| crystal | space group | system | theory | remark | ⁶⁹Ga isotropic hyperfine coupling [MHz] | dipolar hyperfine coupling T(⁶⁹Ga) (A∥ = A_iso + 2T) [MHz] |
|---|---|---|---|---|---|---|
| zinc-blende GaP | F-43m | N on P's site next to a vacancy of P, charge 0, spin 1/2, about C1 symmetry, nucleus: Ga with 1 N at 2.03 Å and 3 P at 2.38 to 2.40 Å, 3.39 Å from the atom with the most spin | HSE06 hybrid DFT | this charge is never the stable one; the isotropic part lacks core polarization | 89.9 | 4.71 |
| monoclinic gallium oxide | - | Be–H defect pair (Be_{Ga}–H_{i}), charge +1, spin 1/2, on the Ga site with 4 O at a mean 1.84 Å, about C1 symmetry, nucleus: Ga with 4 O at 1.83 to 1.87 Å, 3.23 Å from the atom with the most spin | HSE06 hybrid DFT | the isotropic part lacks core polarization | -26.1 | 0.55 |
| wurtzite GaN | P63mc | Zn on Ga's site next to Zn on Ga's site, charge 0, spin 1, about Cs symmetry, nucleus: Ga with 4 N at 1.92 to 1.95 Å, 3.7 Å from the atom with the most spin, mean of 2 alike | DD-PBE0 on HSE06 geometries | probably depends on the cell's size; the isotropic part lacks core polarization | -22.9 | 0.58 |
| zinc blende gallium arsenide | - | As–Ga defect pair (As_{Ga}–Ga_{As}), charge -1, spin 1/2, about C3v symmetry, nucleus: Ga with 3 Ga at 2.39 Å and 1 As at 2.49 Å, part of the defect, 4.03 Å from the atom with the most spin | HSE06 hybrid DFT | this charge is never the stable one; the isotropic part lacks core polarization | -20.4 | 9.38 |